Task: estimate the DFT-r2SCAN result for Li₄NiBiO₆ [C2/c].
Answer: net magnetic moment μ 0.08 Bohr magnetons per atom

Task: estimate the DFT-HSE06 result for Na₂ScTiO₄ [P2/m] (+0.8% equibiaxial strain in (001)).
Answer: net magnetic moment μ 0.12 Bohr magnetons per atom

Task: estimate the DFT-PBEsol result for MnGaAl [P4₂/mmc].
Answer: net magnetic moment μ 0.42 Bohr magnetons per atom

Q: What does DFT-PBEsol give for Sr₂NiSeO₆ [I4/m] (at the lattice parameters of Sr₂NiTeO₆)?
A: The net magnetic moment μ is 0.20 Bohr magnetons per atom.

Q: What does DFT-r2SCAN give for holmium monoselenide [I4/mmm] (+2% [100] uniaxial strain)?
A: The net magnetic moment μ is 0.00 Bohr magnetons per atom.

Q: What does DFT-PBEsol give for FeCoPt₅ [R3m]?
A: The net magnetic moment μ is 0.90 Bohr magnetons per atom.

Q: What does DFT-PBEsol give for CoAgCu₃ [R3m] (-2% equibiaxial strain in (0001))?
A: The net magnetic moment μ is 0.29 Bohr magnetons per atom.

Task: estimate the DFT-PBEsol result for Mn₄Pd₃Ni [I4/mmm].
Answer: net magnetic moment μ 2.19 Bohr magnetons per atom

Task: estimate the AM05 result for manganese aluminum [Imma] (ferromagnetic configuration).
Answer: net magnetic moment μ 0.65 Bohr magnetons per atom

Q: What does DFT-PBEsol give for Fe₂PdCo₆ [C2/m]?
A: The net magnetic moment μ is 1.71 Bohr magnetons per atom.

Q: What does DFT-HSE06 give for Fe₆Al₂N [P4/mmm]?
A: The net magnetic moment μ is 1.33 Bohr magnetons per atom.

Task: estimate the rev-vdW-DF2 result for Ge₂MnTe₄ [R3̄m].
Answer: net magnetic moment μ 0.43 Bohr magnetons per atom